Calculated properties

[HSE06 ΔSCF on r²SCAN+rVV10 geometries] dehydrated amorphous SiO2 surface exposing strained silicon atoms and bearing 1.4 free OH groups per square nanometer, C atom (bonded to 3 H and C) of intact adsorbed MeCHO, coverage 0.69 × 10¹⁴ cm⁻² (remark: not checked against measurements; one small patch, and a learned potential made the glass; the surface is metastable, as it has a lower form; at best metastable, as a reacted form is lower; less sure, as electrons probably drifted into a level that the hole pulls down): core-level C 1s binding-energy shift (relative to C bonded to 3 H and C in gaseous MeCHO) = 0.60 eV
[HSE06 ΔSCF on r²SCAN+rVV10 geometries] hydroxylated monoclinic HfO2(-111) surface (2.3 terminal OH/nm², 2.3 bridging OH/nm²), C atom (bonded to O and Ru; one of 3 alike) of intact adsorbed tricarbonyl(1,3-cyclohexadiene)ruthenium, coverage 0.76 × 10¹⁴ cm⁻² (remark: not checked against measurements; less sure, as electrons probably drifted into a level that the hole pulls down): core-level C 1s binding-energy shift (relative to C bonded to O and Ru in gaseous Ru(chd)(CO)3) = -0.18 eV
[r²SCAN ΔSCF on r²SCAN+rVV10 geometries] clean Ru(0001) surface, C atom (in C14H17Ru; bonded to 3 H and C) of the adsorbed product of the step Ru(EtCp)2 → C14H17Ru* + H* (Ru(EtCp)2 dissociates at a C-H bond of an ethyl's CH3), coverage 0.99 × 10¹⁴ cm⁻² (remark: not checked against measurements; the product may have lower forms; the hole is probably overscreened in this small cell; a charge-transfer final state, so the main line may lie higher): core-level C 1s binding-energy shift (relative to C bonded to 3 H and C in gaseous Ru(EtCp)2, after adding the adsorbate-free surface's work function) = 0.74 eV, final-state (screening) part of the C 1s shift (relative to C bonded to 3 H and C in gaseous Ru(EtCp)2, after adding the adsorbate-free surface's work function) = -1.10 eV